crystal & system & method & result \\
\hline
first transition state in the aqueous oxidation of the Ge-Si bond of Ge(SiH3)F2-SiH3 (a cluster model of SiGe) by peracetic acid & 3 further explicit waters, etchant at 1 mol/L, multistep oxidation; at this point: Si-O forms and H transfer & B3LYP-D4/C-PCM & Ge–Si(leaving group) distance 2.519 Å; imaginary-mode frequency ν$_{i}$ (magnitude) 492 cm⁻¹ \\
the second transition state in the aqueous cleavage of the Ge-Si bond of Ge(GeH3)2(OH)-SiH3 (a cluster model of SiGe) by F⁻ & 3 further explicit waters, etchant at 1 mol/L, direct path with no adduct; at this point: H transfer & B3LYP-D4/C-PCM & Ge–Si(leaving group) distance 4.118 Å; imaginary-mode frequency ν$_{i}$ (magnitude) 1111 cm⁻¹ \\
second transition state in the aqueous cleavage of the Ge-Si bond of Ge(OSiH3)(SiH3)2-SiH3 (a cluster model of SiGe under its native oxide) by F⁻ & 3 further explicit waters, etchant at 1 mol/L, associative path; at this point: Ge-O forms and Ge-Si breaks & B3LYP-D4/C-PCM & Ge–Si(leaving group) distance 3.211 Å; imaginary-mode frequency ν$_{i}$ (magnitude) 78 cm⁻¹; forming Ge–O bond distance 2.904 Å; ∠(forming bond, bond to LG) 104 deg \\
second transition state in the aqueous cleavage of the Ge-Si bond of Ge(OSiH3)2(SiH3)-SiH3 (a cluster model of SiGe under its native oxide) by HF & 3 further explicit waters, etchant at 1 mol/L, associative path; at this point: Ge-Si breaks and H transfer & B3LYP-D4/C-PCM & Ge–Si(leaving group) distance 3.271 Å; imaginary-mode frequency ν$_{i}$ (magnitude) 63 cm⁻¹ \\
second TS in the Ge-Si bond-breaking reaction of the SiGe model cluster Ge(GeH$_{3}$)$_{2}$(OH)-SiH$_{3}$ with OH⁻(aq) & 3 further explicit waters, etchant at 1 mol/L, associative path; at this point: Ge-Si breaks & B3LYP-D4/C-PCM & Ge–Si(leaving group) distance 3.540 Å; imaginary-mode frequency ν$_{i}$ (magnitude) 48 cm⁻¹ \\
second intermediate in the aqueous cleavage of the Ge-Si bond of Ge(SiH3)F2-SiH3 (a cluster model of SiGe) by F⁻ & 3 further explicit waters, etchant at 1 mol/L, associative path; at this point: adduct & B3LYP-D4/C-PCM & Ge–Si(leaving group) distance 2.441 Å; interatomic distance between Ge and O in the new bond 2.377 Å; entering group–reaction centre–leaving group bond angle 87 deg \\
first transition state in the aqueous cleavage of the Ge-Si bond of Ge(OSiH3)3-SiH3 (a cluster model of SiGe under its native oxide) by OH⁻ & 3 further explicit waters, etchant at 1 mol/L, associative path; at this point: Ge-O forms and H transfer & B3LYP-D4/C-PCM & Ge–Si(leaving group) distance 2.378 Å; imaginary-mode frequency ν$_{i}$ (magnitude) 143 cm⁻¹; forming Ge–O bond distance 2.467 Å; ∠(forming bond, bond to LG) 77 deg \\
second intermediate in the aqueous cleavage of the Ge-Si bond of GeF3-SiH3 (a cluster model of SiGe) by F⁻ & 3 further explicit waters, etchant at 1 mol/L, associative path; at this point: adduct & B3LYP-D4/C-PCM & Ge–Si(leaving group) distance 2.404 Å; interatomic distance between Ge and O in the new bond 2.203 Å; entering group–reaction centre–leaving group bond angle 91 deg \\